1. gaseous [Ga(SiH3)3]2: PBE0-D3(BJ) shortest Ga-Si bond length (center to ligand) 2.389 Å, d_max(Ga-Si), center to ligand 2.594 Å, IAO atomic charge at the Ga center -0.05 e, q_Bader(Ga), central atom 0.24 e, spacing between the two central atoms 2.549 Å